{"compound": "SrAu3Al2", "space_group": "Pnma, no. 62", "system": "relaxed using the r2SCAN functional, b the shortest axis and a the longest", "method": "r²SCAN", "ballistic conductance per unit area across the (001) plane [×10¹⁵ S/m²]": 0.336, "ballistic conductance per unit area across the (100) plane [×10¹⁵ S/m²]": 0.308, "ballistic conductance per unit area across the (010) plane [×10¹⁵ S/m²]": 0.361, "ballistic conductance per unit area across the (110) plane [×10¹⁵ S/m²]": 0.353, "ballistic conductance per unit area across the (101) plane [×10¹⁵ S/m²]": 0.326, "ballistic conductance per unit area across the (011) plane [×10¹⁵ S/m²]": 0.356}
{"compound": "YNiSi3", "space_group": "Cmmm, no. 65", "system": "r2SCAN cell and atomic positions, with b > c > a", "method": "r2SCAN with spin–orbit coupling", "ballistic conductance per unit area across the (001) plane [×10¹⁵ S/m²]": 0.433, "ballistic conductance per unit area across the (100) plane [×10¹⁵ S/m²]": 0.462, "ballistic conductance per unit area across the (010) plane [×10¹⁵ S/m²]": 0.214, "ballistic conductance per unit area across the (110) plane [×10¹⁵ S/m²]": 0.456, "ballistic conductance per unit area across the (101) plane [×10¹⁵ S/m²]": 0.421, "ballistic conductance per unit area across the (011) plane [×10¹⁵ S/m²]": 0.428}
{"compound": "Mg2Rh", "space_group": "I4/mmm, no. 139", "system": "r2SCAN-optimized geometry", "method": "HSE", "ballistic conductance per unit area across the (001) plane [×10¹⁵ S/m²]": 0.652, "ballistic conductance per unit area across the (100) plane [×10¹⁵ S/m²]": 0.561, "ballistic conductance per unit area across the (110) plane [×10¹⁵ S/m²]": 0.490, "ballistic conductance per unit area across the (101) plane [×10¹⁵ S/m²]": 0.552, "ballistic conductance per unit area across the (111) plane [×10¹⁵ S/m²]": 0.513}
{"compound": "rock-salt TaC", "space_group": "Fm-3m, no. 225", "method": "RPBE", "remark": "not checked against measurements", "ballistic conductance per unit area across the (001) plane [×10¹⁵ S/m²]": 0.929, "ballistic conductance per unit area across the (110) plane [×10¹⁵ S/m²]": 1.06, "ballistic conductance per unit area across the (111) plane [×10¹⁵ S/m²]": 1.12, "⟨G/A⟩ in the ballistic limit, averaged over all plane normals [×10¹⁵ S/m²]": 1.06}
{"compound": "Y4RuCd", "space_group": "F-43m, no. 216", "system": "r2SCAN-optimized geometry", "method": "GGA-PBEsol", "ballistic conductance per unit area across the (001) plane [×10¹⁵ S/m²]": 0.121, "ballistic conductance per unit area across the (110) plane [×10¹⁵ S/m²]": 0.121, "ballistic conductance per unit area across the (111) plane [×10¹⁵ S/m²]": 0.120}
{"compound": "Re3B", "space_group": "Cmcm, no. 63", "system": "r2SCAN cell and atomic positions, with b > c > a", "method": "LAK", "ballistic conductance per unit area across the (111) plane [×10¹⁵ S/m²]": 0.906}
{"compound": "Nb5Ge3B", "space_group": "P6_3/mcm, no. 193", "system": "r2SCAN-optimized geometry", "method": "HSE", "ballistic conductance per unit area across the (0001) plane [×10¹⁵ S/m²]": 0.521, "ballistic conductance per unit area across the (10-10) plane [×10¹⁵ S/m²]": 0.422, "ballistic conductance per unit area across the (11-20) plane [×10¹⁵ S/m²]": 0.428, "ballistic conductance per unit area across the (10-11) plane [×10¹⁵ S/m²]": 0.474}
{"compound": "LuPtAl", "space_group": "Pnma, no. 62", "system": "r²SCAN geometry, b < a < c setting", "method": "LAK", "ballistic conductance per unit area across the (111) plane [×10¹⁵ S/m²]": 0.437}
{"compound": "Ni3Si", "space_group": "Pm-3m", "method": "r²SCAN", "remark": "not checked against measurements", "ballistic conductance per unit area across the (001) plane [×10¹⁵ S/m²]": 0.283, "ballistic conductance per unit area across the (110) plane [×10¹⁵ S/m²]": 0.317, "ballistic conductance per unit area across the (111) plane [×10¹⁵ S/m²]": 0.320, "⟨G/A⟩ in the ballistic limit, averaged over all plane normals [×10¹⁵ S/m²]": 0.311}
{"compound": "ZrPd", "space_group": "Cmcm, no. 63", "system": "r2SCAN cell and atomic positions, with b > c > a", "method": "r²SCAN", "remark": "the lattice has imaginary phonons at 295 K in one or more functionals", "ballistic conductance per unit area across the (001) plane [×10¹⁵ S/m²]": 0.357, "ballistic conductance per unit area across the (100) plane [×10¹⁵ S/m²]": 0.459, "ballistic conductance per unit area across the (010) plane [×10¹⁵ S/m²]": 0.415, "ballistic conductance per unit area across the (110) plane [×10¹⁵ S/m²]": 0.459, "ballistic conductance per unit area across the (101) plane [×10¹⁵ S/m²]": 0.457, "ballistic conductance per unit area across the (011) plane [×10¹⁵ S/m²]": 0.366}
{"compound": "Heusler Ni2ZrAl", "system": "r2SCAN-optimized geometry", "method": "GGA-PBEsol", "remark": "the lattice has imaginary phonons at 295 K in one or more functionals", "ballistic conductance per unit area across the (001) plane [×10¹⁵ S/m²]": 0.709, "ballistic conductance per unit area across the (110) plane [×10¹⁵ S/m²]": 0.789, "ballistic conductance per unit area across the (111) plane [×10¹⁵ S/m²]": 0.857}
{"compound": "SrPd2As2", "space_group": "I4/mmm", "system": "r2SCAN structure", "method": "LAK", "ballistic conductance per unit area across the (001) plane [×10¹⁵ S/m²]": 0.583, "ballistic conductance per unit area across the (100) plane [×10¹⁵ S/m²]": 0.461, "ballistic conductance per unit area across the (110) plane [×10¹⁵ S/m²]": 0.460, "ballistic conductance per unit area across the (101) plane [×10¹⁵ S/m²]": 0.479, "ballistic conductance per unit area across the (111) plane [×10¹⁵ S/m²]": 0.469}